According to r²SCAN, intermetallic ZrTaOs in P4/nmm, No. 129 has a net spin moment of 0.0 Bohr magnetons per atom. According to r2SCAN+rVV10, ordered ZrSe₁.₅S₁.₅ in Pm, No. 6 has a net spin moment of 0.0 Bohr magnetons per atom. According to r²SCAN, SnAsTe₃ in R3m, No. 160 has a net spin moment of 0.0 Bohr magnetons per atom. At the r2SCAN+rVV10 level, Rb2NaNbS4 in Fddd shows a net spin moment of 0.0 Bohr magnetons per atom. At the r²SCAN level, the calcium tantalum oxide CaTa₄O₁₀ in P1, No. 1 shows a net spin moment of 0.0 Bohr magnetons per atom. According to r²SCAN, BaTeSe2 in Pm has a net spin moment of 0.0 Bohr magnetons per atom. At the GGA-PBEsol level, intermetallic Ti₄Zn₃Al in Pmmm, No. 47 shows a net spin moment of 0.0 Bohr magnetons per atom. According to r²SCAN, intermetallic BaRh₂Zn₃ in Cmcm, No. 63 has a net spin moment of 0.0 Bohr magnetons per atom. According to r²SCAN, the hafnium mercury nitride Hf₂HgN in P6₃/mmc, No. 194 has a net spin moment of 0.0 Bohr magnetons per atom. At the HSE level, 3R-AgScO₂ shows a net spin moment of 0.0 Bohr magnetons per atom. According to r2SCAN+rVV10, the praseodymium gallium telluride PrGaTe₂ in P2₁/m, No. 11 (remark: 4f moments left out) has a net spin moment of 0.0 Bohr magnetons per atom. According to rev-vdW-DF2, AuAsS in P2₁/m, No. 11 has a net spin moment of 0.0 Bohr magnetons per atom. According to r²SCAN, Ti₄Al₂CN in P-3m1, No. 164 has a net spin moment of 0.0 Bohr magnetons per atom. According to r²SCAN, the gold thallium antimonide Au₄Tl₂Sb in P-1, No. 2 has a net spin moment of 0.0 Bohr magnetons per atom. According to r²SCAN, LaGeSbO6 in P312 has a net spin moment of 0.0 Bohr magnetons per atom. According to r²SCAN, LiSrSb in Pnma has a net spin moment of 0.0 Bohr magnetons per atom. At the r²SCAN level, the hafnium iron silicide Hf₂FeSi₂ in C2/m, No. 12 shows a net spin moment of 0.0 Bohr magnetons per atom. At the r²SCAN level, K2AuP in Cmcm shows a net spin moment of 0.0 Bohr magnetons per atom. At the r²SCAN level, intermetallic AcPd₂Sn₂ in Fddd, No. 70 shows a net spin moment of 0.0 Bohr magnetons per atom. According to r²SCAN, the calcium copper oxide CaCu₂O₄ in I4₁/a, No. 88 has a net spin moment of 0.0 Bohr magnetons per atom. According to r²SCAN, intermetallic Pt₅Au₄ in I4/mmm, No. 139 has a net spin moment of 0.0 Bohr magnetons per atom. According to HSE, In₂SiO₅ in Pnnm, No. 58 has a net spin moment of 0.0 Bohr magnetons per atom. At the r²SCAN level, intermetallic Ti₂TcAl in Fm-3m, No. 225 shows a net spin moment of 0.0 Bohr magnetons per atom. According to r²SCAN, CdSiN2 in Pna21 has a net spin moment of 0.0 Bohr magnetons per atom.